Computed values

Within HSE06 hybrid DFT, TlSbTe$_2$ (thallium antimony telluride) (space group R$\bar{3}$m, rhombohedral) is found to have a calculated energy gap of 0.33 eV.

Within r²SCAN+rVV10, Al$_2$BiS$_4$(1 0 0) surface (space group P4/nnc, tetragonal) is found to have an ionization potential of 6.59 eV.

Within r²SCAN+U, Zn4Cr3W(P2O7)4 (space group P1) is found to have a mean atomic volume of 11.3 A^3/atom.

Within r2SCAN meta-GGA, AsSY (space group Pnma, orthorhombic) is found to have a bulk modulus B of 88 GPa.

Within r2SCAN meta-GGA, the (111) surface of ScHfOs2 (space group Fm-3m) is found to have a specific surface energy of 2.83 J/m^2.

Within r2SCAN meta-GGA, Y3RhGa3 (space group Cmcm) is found to have a formation energy from the elements of -0.77 eV per atom.

Within r2SCAN meta-GGA, Zn8NiTa15N32 (space group C2) is found to have a bulk modulus B of 196 GPa.

Within DD-RSH-CAM with spin-orbit coupling, smithsonite (zinc carbonate) is found to have a calculated E$_g$^dir − E$_g$ (DD-RSH-CAM) of 0.86 eV.

Within r²SCAN+rVV10, Co$_7$Fe$_3$ (space group C2/m, monoclinic) is found to have a net spin moment of 2.19 μ_B/atom.

AuK$_2$Zn (space group R3m, rhombohedral) was studied in rev-vdW-DF2, where its formation energy from the elements equals -0.20 eV per atom.

Within r2SCAN meta-GGA, AuCd$_{15}$Hg$_{16}$O$_{16}$Se$_{16}$ (space group P1, triclinic) is found to have a shear modulus of 13 GPa and a Young's modulus E of 37 GPa.

AgCdTe$_3$Tl(0 1 0) surface (space group Cm, monoclinic) was studied in r²SCAN+rVV10, where its specific surface energy equals 0.35 J/m^2.

Br$_2$Cs$_4$O (space group I4/mmm, tetragonal) was studied in r2SCAN meta-GGA, where its calculated energy gap equals 1.06 eV.

Within r2SCAN meta-GGA, BiSSc$_2$ (space group Pnma, orthorhombic) is found to have a formation energy from the elements of -1.48 eV per atom.

Within r²SCAN+rVV10, beta-lead(II) oxide (space group Pbcm, orthorhombic) is found to have a net spin moment of 0.00 μ_B/atom.

Within r²SCAN+U, Ba$_{15}$Cu$_8$O$_{24}$Sn (space group C2, monoclinic) is found to have a net spin moment of 0.00 μ_B/atom.

Within r2SCAN meta-GGA, Ba3Sc4O9 (space group R-3) (gap: HSE06, wavelength: 589, thickness: 500) is found to have a calculated Kane parameter E$_p$ for the transition across the lowest direct bandgap of 0.83 eV.

Within HSE06 hybrid DFT, BaO$_6$SiTe (space group P312, trigonal) is found to have a calculated energy gap of 5.40 eV.

Within r2SCAN meta-GGA, LiRu$_2$Sc$_3$ (space group P4/mmm, tetragonal) is found to have a bulk modulus B of 58 GPa.

Within r²SCANh, Ca$_{16}$Ge$_{16}$N$_{31}$P (space group C2, monoclinic) is found to have a calculated energy gap of 3.93 eV.

Within r²SCAN+rVV10, BiInSn$_2$ (space group Pmmn, orthorhombic) is found to have a shear modulus of 24 GPa and a Young's modulus E of 64 GPa.

Within r2SCAN meta-GGA, GeMnNb (space group P$\bar{6}$2m, hexagonal) is found to have a maximum local moment m$_{max}$ of 3.28 μ_B, a saturation magnetic polarisation J$_s$ of 0.00 T, an absolute spin polarisation at the Fermi level of 0.00 % and an energy change from FM to the most stable non-FM ordering of -38 meV per magnetic atom.

Within r2SCAN meta-GGA, a neutral Se vacancy in Sc$_2$Se$_3$ (scandium(III) selenide) (space group Fddd, orthorhombic) is found to have a net magnetic moment of the vacancy supercell relative to the pristine supercell of 0.00 μ_B.

A neutral C vacancy in Al$_3$C$_4$Hf$_2$ (space group P6$_3$/mmc, hexagonal) (carbon-rich environment) was studied in r2SCAN meta-GGA, where its ΔE$_f$ equals 2.46 eV.

The (331) surface of Au (space group Fm-3m) was studied in RPBE, where its specific surface energy equals 0.61 J/m^2. Experiment gives Au (Fm-3m) a mean surface energy of 1.39 J/m² (at melting point).

Within r2SCAN meta-GGA, O$_{16}$Pt$_3$S$_4$Ti (space group P1, triclinic) is found to have a mean atomic volume of 12.9 A^3/atom.

C$_2$Mo$_5$(3 1 $\bar{1}$) surface (space group C2/c, monoclinic) was studied in DFT (PBEsol), where its specific surface energy equals 3.07 J/m^2.

Na$_6$O$_4$Zn (space group P6$_3$mc, hexagonal) was studied in r²SCAN+rVV10, where its bulk modulus B equals 64 GPa.

NbPd2Pt (space group I4/mmm) was studied in r2SCAN meta-GGA, where its bulk modulus B equals 234 GPa.

calcite lutetium borate(10$\bar{1}$4) surface was studied in r²SCAN+rVV10, where its specific surface energy equals 1.17 J/m^2.

NaO$_6$SrWY (space group F$\bar{4}$3m, cubic) was studied in r2SCAN meta-GGA, where its formation energy from the elements equals -2.90 eV per atom.

Mg$_6$O$_8$Ti (space group Fm$\bar{3}$m, cubic) was studied in the study of doping limits (r²SCAN, against HSE06's band edges), where its n-type dopability limit below the conduction-band minimum (CBM) equals 0.399 eV and its p-type dopability limit above the valence band edge equals 2.41 eV.